Simulation summary

## trigonal MgCdSSe in P3m1, neutral cadmium vacancy defect (Vac_Cd) (site 1 of 3), 48-atom cell, from the pure elements
LDA results
remark: doubtful: it includes the strain energy of another functional's geometry
defect formation enthalpy ΔH_f: 3.71 eV